Calculated properties

ordered CaCdSi0.25Ge0.75 in I4mm by MS0 (remark: doubtful: it includes the strain energy of another functional's geometry) → ΔEf -0.41 eV/atom
Ta2Pt3 in I4/mmm by PET-OMat-S (machine-learned potential) → ΔEf -0.63 eV/atom
Y2Pt3CuAl2 in P3m1 by r2SCAN meta-GGA → ΔEf -1.09 eV/atom
ordered Mg0.125Zn0.875S0.75Se0.25 in P3m1 by DFT-LDA (remark: doubtful: it includes the strain energy of another functional's geometry) → ΔEf -0.90 eV/atom
BeAg2SiTe4 in I-4 by r2SCAN meta-GGA → ΔEf -0.20 eV/atom
Na2LiBi in P63/mmc by PET-MAD-S 1.6+D3(BJ) (machine-learned potential) → ΔEf -0.57 eV/atom
Ti2VNi in P4/mmm by DFT (PBEsol) → ΔEf -0.21 eV/atom
ordered Al0.5Ga0.5VO4 in C2/m by MS-B86bl → ΔEf -2.24 eV/atom